DFT results

Calculations on the (110) surface of CsCl-type RuSi (t_film = 4.1 Å) with DFT (PBEsol) yield a mean nearest-neighbour distance of 2.464 Å, a distance between the top and bottom atomic planes of the slab of 2.006 Å and a shortest nearest-neighbor distance of 2.464 Å.